Calculated properties

compound; system; functional; remark; charge state of the defect when the electrode sets the Fermi level [e]; Bader electrons gained by the electrode from the defect; smallest Si-Si separation across the vacancy [angstrom]
an O vacancy in a stack of amorphous SiO2 between Pt(111) electrodes; 8.5 Å from the electrode's outer plane at interface 1, in the amorphous SiO2, at a site bonded to 2 Si, 9.9×10¹³ per cm²; r²SCAN; one site in one model; 0.00; -0.05; 2.38
an O vacancy in a stack of amorphous HfO2 and amorphous SiO2 between TiN(001) electrodes with 1.7 more O per nm²; 9.0 Å from the electrode's outer plane at interface 2 (with the amorphous SiO2) and 1.8 Å from the boundary between the oxides, in the amorphous SiO2, at a site bonded to 2 Si, 8.6×10¹³ per cm²; r²SCAN; "one site in one model; only metastable here"; 0.00; -0.01; 2.43